[PBEsol] hexagonal CdS, -1.5% uniaxial strain along [1-100]: total energy per atom referenced to zero strain = 0.939 meV per atom, uniaxial normal stress (compression negative) = -0.720 GPa
[r2SCAN+rVV10] rhombohedral GaTe (gallium telluride) (No. 160) (remark: doubtful: it includes the strain energy of another functional's geometry): ΔH_f = -0.41 eV per atom; vs lab value: GaTe (C2/m): formation enthalpy = -78 kJ/mol (298 K, calorimetry)